DFT results

Within DFT (r2SCAN), tetragonal NaMnSb (P4/nmm, No. 129) (uniaxial strain ∥ [100]: -0.5%) is found to have a net magnetic moment of 0.00 μB/atom.
Within r2SCAN+rVV10, tetragonal Na2ZnSnTe4 (I-4, No. 82) is found to have a formation energy of -0.61 eV/atom.
Within DFT-PBEsol, orthorhombic HfZr2Co3Zn3In3 (Imm2, No. 44) (under biaxial strain of +1.5% in the (001) plane) is found to have a lowest optical phonon at the zone centre (negative if imaginary) of 39.34 cm⁻¹.
Within vdW-DF, tetragonal MoGaSb (I4mm, No. 107) is found to have a volume of 18.8 Å³/atom.